Simulation summary

## Co₄GeSi₃ [R3, #146], under an applied pressure of 16 GPa
DFT (LDA) results
frequency of the lowest Γ-point optical mode (negative values denote imaginary frequencies): 200.5 cm-1

## WTaSi₄ [Cmme, #67]
SCAN results
remark: doubtful: it includes the strain energy of another functional's geometry
ΔE_f: -0.31 eV atom⁻¹

## AuScTe₂ [R3m, #160]
PET-OMat-S (machine-learned potential) results
remark: without LO-TO splitting
highest-frequency Γ mode without LO–TO splitting: 263 cm-1

## InGaSSe, nanosheet, uniaxial Δa/a_0 = +1%, with a the shortest lattice vector
DFT-PBE results
electron band mass: 0.20 m₀